Calculations on the band of the bend of CH bonded to two C and Ru (mixed with the C-C stretch of CH bonded to two C and Ru; the 4th highest in wavenumber of 5 such; one mode per cell) at the reacting site before the step O-Ru(C5H5)* + H2O → O-Ru(OH)* + CpH (earlier: RuCp2 binds at O-H and loses Cp as CpH) on hydroxylated (101) face of α-cristobalite SiO2 with 4.9 OH nm⁻² present as single silanols (cell covering 1.6 square nanometres) with PBEsol (remark: not checked against measurements) yield a surface-normal component of the infrared intensity per cell of 0.6 km/mol.